Formula	Symmetry	System	Functional	Remark	¹¹B Fermi contact term A_iso [MHz]	A_dip(¹¹B) (A∥ = A_iso + 2A_dip) [MHz]
boron nitride	F-43m, #216	carbon substitutional on nitrogen complexed with a silicon substitutional on boron, charge +1, spin 1/2, about C3v symmetry, nucleus: B with 3 N at 1.56 to 1.58 Å and 1 C at 1.57 Å, 1.57 Å from the atom with the most spin, mean of 3 alike	r2SCAN on HSE06 geometries	probably depends on the cell's size; in a test radical the isotropic part was over 25% off the all-electron value	-10.7	1.46